{"compound": "Na4Zr3S14", "space_group": "No. 15", "method": "r2SCAN+rVV10", "net spin moment [μ_B/atom]": 0.0}
{"compound": "Ag2BrCl", "space_group": "P4/mmm", "method": "r2SCAN", "net spin moment [μ_B/atom]": 0.0}
{"compound": "CsPdPtSe3", "space_group": "No. 12", "method": "r2SCAN+rVV10", "net spin moment [μ_B/atom]": 0.0}
{"compound": "Tl3AsO4", "space_group": "No. 147", "method": "r2SCAN+rVV10", "net spin moment [μ_B/atom]": 0.0}